Computed values

When C2SiTi (P3m1) ((0001) in-plane biaxial strain of -1.2%) is calculated with DFT (LDA) (remark: doubtful), the mean electron mass is 0.31 m_e. When Ge2VZn2 (Imm2) is calculated with WC, the calculated band gap is 0.00 eV. When AlB2N3 (P6_3/mmc) (at 1.5 GPa) is calculated with SevenNet-l3i5+D3(BJ) (machine-learned potential), the lowest optical phonon at the zone centre (negative if imaginary) is -438.7 cm⁻¹. When AuC2N2Na (R-3) ((0001) in-plane biaxial strain of +0.5%) is calculated with SevenNet-l3i5 (machine-learned potential), the volume is 18.4 Å³/atom. When a nanosheet of AgBiCl4 (with the lattice vectors of NaBiCl4) is calculated with DFT-PBEsol, the mean distance to the nearest neighbour is 2.698 Å, the height between the outermost atoms is 3.160 Å and the mean distance from the Ag site to its 6 nearest neighbours is 2.794 Å. We ran DFT-PBE on Ag2Ca3 (P4/mbm) and found that its volume is 29.2 Å³/atom. We ran PW91 on rock-salt NZr and found that its density of states within about 0.2 eV of the Fermi level is 0.343 states/eV per atom. We ran DFT (r2SCAN) on LuO4Ta (P-4m2) (remark: doubtful: it includes the strain energy of another functional's geometry) and found that its energy of formation is -3.45 eV/atom.